{"formula": "N dangling bond (backed by two Si) with Se in place of the N near the interface of nitrided SiO2 on Si(110)", "case": "at a depth of 0.2 Å in the Si from interface 2", "xc": "HISS", "remark": "one site in one model; shallow levels aren't counted", "stable defect charge state q from VBM to CBM of Si [e]": 0.00}